Simulation summary

- AgAlSe2 in Amm2: SOGGA (remark: doubtful: it includes the strain energy of another functional's geometry) formation energy -0.4 eV/atom
- orthorhombic CaPdSn₂ in Cmcm: r²SCAN formation energy -0.7 eV/atom
- La2Te2HF in P-6m2: HSE06 formation energy -2.2 eV/atom
- Ba5BiPO2 in Cm: r²SCAN formation energy -1.9 eV/atom
- Mn2N in Pnnm: PBEsol formation energy -0.4 eV/atom
- orthorhombic YbRuSe₃ in Pnma: HSE06 (remark: doubtful: it includes the strain energy of another functional's geometry) formation energy -0.8 eV/atom
- cubic ordered ZnSe₀.₇₅S₀.₂₅ in P4̄3m: HSE06 (remark: doubtful: it includes the strain energy of another functional's geometry) formation energy -0.9 eV/atom
- In2Al2NP3 in Pmm2: PET-OMat-S (machine-learned potential) formation energy -0.4 eV/atom
- tetragonal Cu₂ZnPbSe₄ in I4̄2m: r²SCAN formation energy -0.4 eV/atom
- orthorhombic ordered In₀.₅Ga₀.₅Te₀.₇₅S₀.₂₅ in Cmcm: PET-OMAD-S (machine-learned potential) formation energy -0.3 eV/atom
- monoclinic MoSeTe in C2/m: SevenNet-0 (machine-learned potential) (remark: doubtful: it includes the strain energy of another functional's geometry) formation energy -0.5 eV/atom
- monoclinic PoSe₂ in C2/m: RPA@r²SCAN formation energy -0.1 eV/atom
- trigonal lithium hexafluoroplumbate (Li₂PbF₆) in P3̄1m: BLYP formation energy -2.5 eV/atom
- Y2MoO6 in Ccce: r²SCAN (remark: doubtful: it includes the strain energy of another functional's geometry) formation energy -3.2 eV/atom
- Sc4TiSe3 in Cmmm: PBEsol (remark: not the ground state) formation energy -0.9 eV/atom
- trigonal TiNb₃SSe₇ in P3m1: rev-vdW-DF2 (remark: doubtful: it includes the strain energy of another functional's geometry) formation energy -0.9 eV/atom
- monoclinic BaTeH₆ in C2: WC formation energy 0.1 eV/atom
- tetragonal Sc₄Au₃Zn in P4/mmm: HSE06 (remark: doubtful: it includes the strain energy of another functional's geometry) formation energy -0.7 eV/atom
- Hg2SiTe4 in I-42m: r²SCAN formation energy -0.2 eV/atom
- trigonal HfCSi₂O₈ in P3: rSCAN (remark: doubtful: it includes the strain energy of another functional's geometry) formation energy -2.5 eV/atom
- tetragonal Au₂CuSbS₄ in I4̄2m: PET-MAD-S 1.6 (machine-learned potential) formation energy -0.1 eV/atom
- cubic Co₇Cu in Fm3̄m: PBEsol formation energy 0.1 eV/atom
- trigonal MgSb₄Te₇ in P3̄m1: rev-vdW-DF2 formation energy -0.2 eV/atom
- CrFe2Rh in I-4m2: PBEsol (remark: doubtful) formation energy 0.0 eV/atom
- V3W2Al in P4/mmm: HSE06 formation energy -0.2 eV/atom
- hexagonal vanadium ditelluride (VTe₂) in P6̄m2, ferromagnetically ordered: vdW-DF2 (remark: doubtful: it includes the strain energy of another functional's geometry) formation energy -0.1 eV/atom
- rhombohedral KHCl₂ in R3̄m: HSE06 formation energy -1.3 eV/atom
- BaNiBiO6 in P312: PBEsol formation energy -1.2 eV/atom
- orthorhombic RuPtCu₂Al₂ in Fmm2: HSE06 formation energy -0.1 eV/atom
- orthorhombic V₁₁Co in Immm: PET-OMat-S (machine-learned potential) formation energy -0.1 eV/atom
- tetragonal W₂AuAl in I4/mmm: HSE06 (remark: doubtful: it includes the strain energy of another functional's geometry) formation energy 0.2 eV/atom
- triclinic C₈H₇ClO₂Ru in P1̄: HSE06+D3(BJ) (remark: doubtful: it includes the strain energy of another functional's geometry) formation energy -0.3 eV/atom